Simulation summary

Compound & Space group & System & Method & Electronic DOS in a window of about ±0.4 eV centered on the Fermi energy [states/eV per atom] \\
\hline
BaZn$_{3}$P$_{3}$ & Pm-3n & In-on-Zn substitution, 1 out of 12 & BEEF-vdW & 0.147 \\